DFT results

- Cs12Hg12InSb11Se36 in Cm, (110) surface: r²SCAN (remark: perhaps lowered by a distortion) surface energy σ 0.2 J m-2